Calculated properties

Compound  Symmetry  Functional  Result
PrPdSn  Pnma  DFT-r2SCAN  second-order elastic constant C11 129 GPa; second-order elastic constant C12 50.6 GPa; second-order elastic constant C13 62.8 GPa; second-order elastic constant C22 143 GPa; second-order elastic constant C23 83.4 GPa; second-order elastic constant C33 129 GPa
NiCr2V3(PO4)6  P1  r²SCAN+U  second-order elastic constant C45 -0.7 GPa; second-order elastic constant C46 -1.7 GPa; second-order elastic constant C56 4.0 GPa
cubic sodium tantalum oxide  Pm-3m  DFT-r2SCAN  second-order elastic constant C11 483 GPa; second-order elastic constant C12 78.2 GPa; second-order elastic constant C44 85.5 GPa
Mg8RhPd2  Immm  DFT-r2SCAN  second-order elastic constant C11 104 GPa; second-order elastic constant C12 53.7 GPa; second-order elastic constant C13 61.7 GPa; second-order elastic constant C22 92.5 GPa; second-order elastic constant C23 57.7 GPa; second-order elastic constant C33 87.2 GPa
MgMoO4 (magnesium molybdate)  P2/c  DFT-r2SCAN  second-order elastic constant C11 199 GPa; second-order elastic constant C12 122 GPa; second-order elastic constant C13 103 GPa; second-order elastic constant C22 203 GPa; second-order elastic constant C23 104 GPa; second-order elastic constant C33 151 GPa
C12H14CuN4O4  Fdd2  r²SCAN+rVV10  second-order elastic constant C11 31.6 GPa; second-order elastic constant C12 23.6 GPa; second-order elastic constant C13 6.1 GPa; second-order elastic constant C22 43.6 GPa; second-order elastic constant C23 -0.7 GPa; second-order elastic constant C33 16.1 GPa
Ag2Mn3V3O12  C2/c  r²SCAN+U  second-order elastic constant C46 -1.6 GPa
Tl2BaP4O12  I-4  DFT-r2SCAN  second-order elastic constant C16 -2.6 GPa
Mg3Ir3Si8  F-43m  DFT-r2SCAN  second-order elastic constant C11 236 GPa; second-order elastic constant C12 90.0 GPa; second-order elastic constant C44 53.8 GPa
MgZrAl  P-62m  DFT-r2SCAN  second-order elastic constant C11 166 GPa; second-order elastic constant C12 36.0 GPa; second-order elastic constant C13 58.9 GPa; second-order elastic constant C33 138 GPa; second-order elastic constant C44 88.3 GPa
Y2AgSi2  C2/m  DFT-r2SCAN  second-order elastic constant C46 4.5 GPa
RbMnO2  P-1  r²SCAN+U  second-order elastic constant C11 99.9 GPa; second-order elastic constant C12 32.8 GPa; second-order elastic constant C13 21.0 GPa; second-order elastic constant C22 58.4 GPa; second-order elastic constant C23 31.2 GPa; second-order elastic constant C33 194 GPa
Ti3NbFe  C2/m  DFT-r2SCAN  second-order elastic constant C46 -12.1 GPa
Hg2OCl  C2/c  DFT-r2SCAN  second-order elastic constant C11 75.8 GPa; second-order elastic constant C12 37.2 GPa; second-order elastic constant C13 39.3 GPa; second-order elastic constant C22 96.7 GPa; second-order elastic constant C23 47.3 GPa; second-order elastic constant C33 80.4 GPa
Ta4Pd3Te16  C2/m  r²SCAN+rVV10  second-order elastic constant C44 19.3 GPa; second-order elastic constant C55 25.0 GPa; second-order elastic constant C66 31.6 GPa; second-order elastic constant C15 -19.6 GPa; second-order elastic constant C25 -9.4 GPa; second-order elastic constant C35 -10.5 GPa
K2PuCl5  Pnma  r²SCAN+rVV10  second-order elastic constant C44 19.4 GPa; second-order elastic constant C55 10.4 GPa; second-order elastic constant C66 14.8 GPa